- In4TeSeS2, two-dimensional (2D) nanosheet: r²SCAN+D4 (remark: doubtful) IP 5.89 eV
- La2Co2AlAs (P4mm, No. 99): PBEsol net magnetization 0.15 μB per atom
- PbMg2N2 (P-3m1, No. 164), using the CaMg2N2 cell parameters: PBE wavenumber of the lowest-lying optical phonon at the Brillouin zone centre (negative if imaginary) 89.65 cm-1
- ScZn3 (P63/mmc, No. 194): r2SCAN electronic density of states near the Fermi level (within about 0.2 eV) 0.428 states/eV per atom
- HgZn5Te6 (Cm, No. 8): r2SCAN shortest bond length from Te to its first coordination sphere 2.632 Å, longest Te–neighbour distance in the first coordination sphere 2.818 Å
- titanium nitride (TiN), ε_biax = -1.5% in the (001) plane: AM05 electronic density of states near the Fermi level (within about 0.2 eV) 0.388 states/eV per atom, Fermi velocity averaged over the Fermi surface 7.549 10⁵ m/s, strain energy per atom 9.192 meV atom⁻¹, half-trace of the in-plane stress tensor (compression negative) -11.34 GPa
- zirconium cobalt hydride (ZrCoH3) (Cmcm, No. 63), applied [001]–[010] shear of +3.38%: PBE average distance from each atom to its closest neighbor 1.745 Å, shortest bond length from Co to its first coordination sphere 1.604 Å, longest Co–neighbour distance in the first coordination sphere 1.766 Å
- YSc2N3 (C2/m, No. 12): PET-OMat-S (machine-learned potential) (remark: without LO-TO splitting) highest phonon wavenumber at q = 0 (without LO–TO splitting) 619 cm-1